Simulation summary

W2Co in I4/mcm, (100) surface, 11.8 Å film / EAM (force field) / surface energy per unit area 2.84 J m-2
Fe2Pt3Ni in P4/mmm, (110) surface, 7.6 Å film / HISS (remark: doubtful: it includes the strain energy of another functional's geometry) / surface energy per unit area 1.75 J m-2
C2 Mo1 N2 Zr3(0 1 0) slab in Cm, t_film = 8.0 Å / HSE06 (remark: doubtful: it includes the strain energy of another functional's geometry) / surface energy per unit area 2.73 J m-2
C3 Nb1 Ta1 Ti2(11-20) slab in R3m, t_film = 4.6 Å / r2SCAN+SOC (remark: doubtful: it includes the strain energy of another functional's geometry) / surface energy per unit area 3.37 J m-2
Eu1 H2(0 1 0) slab in Pnma, t_film = 3.6 Å / PET-OMat-S (machine-learned potential) / surface energy per unit area 0.56 J m-2
O2 Ru1(1 1 0) slab in P42/mnm, t_film = 12.6 Å / r²SCAN / surface energy per unit area 1.41 J m-2
Co8 V1(1 1 0) slab in I4/mmm, t_film = 5.2 Å / MACE-MPA-0 (machine-learned potential) / surface energy per unit area 2.73 J m-2
Ba2 In1 Zn1(1 1 0) slab in Fm-3m, t_film = 14.5 Å / HSE06 (remark: doubtful: it includes the strain energy of another functional's geometry) / surface energy per unit area 0.44 J m-2
Ge1 La1 P1 Pd1(1 0 0) slab in P4/nmm, t_film = 8.3 Å / vdW-DF-cx (remark: doubtful: it includes the strain energy of another functional's geometry) / surface energy per unit area 1.37 J m-2
P1 Pd1 Ti1(0 0 1) slab in Pnma, t_film = 3.6 Å / r²SCAN (remark: doubtful: it includes the strain energy of another functional's geometry) / surface energy per unit area 1.81 J m-2
Ba2 Bi2 Sn1(1 0 0) slab in Cmc21, t_film = 9.4 Å / PBEsol / surface energy per unit area 0.51 J m-2
BaIn2Ir4Sn4 in I-42m, (001) surface, 9.6 Å film / LDA (remark: doubtful: it includes the strain energy of another functional's geometry) / surface energy per unit area 1.61 J m-2